| formula | system | functional | remark | result |
|---|---|---|---|---|
| aqueous cleavage of the Al-O bond of Al(OH)2(H2O)-OSi(OH)3 (a cluster model of a silicate of Al) by HF2⁻ with NH4⁺ | explicit solvation by 3 extra waters, 1 molar etchant in preassociated form, bond from metal to entering group formed first | r2SCAN-D4/SMD//B3LYP-D4 | this method missed its lab check; includes the metal's uptake of water; the metal may hold too few waters; forms with a further bridge, which can be much lower, were left out | Gibbs energy of the reactant complex relative to the separated reactants (25 °C) -32.5 kJ/mol; Gibbs energy of the first transition state relative to the separated reactants (Al-F forms and H transfer, 25 °C) -11.5 kJ/mol; Gibbs energy of the first intermediate relative to the separated reactants (with the bond whole and a new group other than water on the metal, 25 °C) -60.6 kJ/mol; Gibbs energy of the second transition state relative to the separated reactants (Al-F forms, 25 °C) -37.0 kJ/mol; Gibbs energy of the second intermediate relative to the separated reactants (with the bond whole and a new group other than water on the metal, 25 °C) -91.0 kJ/mol; Gibbs energy of the third transition state relative to the separated reactants (H transfer, 25 °C) -44.9 kJ/mol |
| the gas-phase reaction Cu(nacnac)(py) → Cu(nacnac) + pyridine | nacnac: N,N'-dimethyl-2,4-pentanediiminato, py: pyridine | CCSD(T)//PBE0-D3(BJ) | - | bond dissociation enthalpy at 298 K 91.2 kJ/mol |
| single SnSe2 sheet on a polar monolayer In2S3 substrate of the α-In2Se3 structure type | 1×1 on 1×1 cells, the polar layer strained to fit | r2SCAN+rVV10 | not checked against measurements | biaxial strain of the α-In2Se3-type In2S3 layer -1.34 %; magnitude of the electrostatic potential step across a lone α-In2Se3-type In2S3 layer on this lattice 1.663 V; biaxial strain of the SnSe2 layer 0.00 % |
| S(O)H2 + O channel of gas-phase SO2H2 dissociation | - | PBE0-D3(BJ)//ωB97X-D3(BJ) | not checked against measurements | bond dissociation energy at 0 K 4.35 eV |